{"formula": "MoSeTe", "case": "freestanding sheet", "xc": "DFT-LDA", "lowest zone-centre optic mode frequency (negative when imaginary) [1/cm]": 136.9}
{"formula": "Sn2S3Se", "sg": "P3m1", "xc": "PBE+D3(BJ)", "average volume per atom [Å³ per atom]": 23.3}
{"formula": "InGaO3", "sg": "Cm, no. 8", "case": "uniaxially strained by +0.8% along [001]", "xc": "CHGNet 0.3.0 (machine-learned potential)", "strain energy E_s [meV per atom]": 0.265, "longitudinal stress in uniaxial tension (+) or compression (−) [GPa]": 0.801}
{"formula": "AgTe", "sg": "P63/mmc, no. 194", "xc": "GGA-PBE", "formation energy [eV atom⁻¹]": 0.00}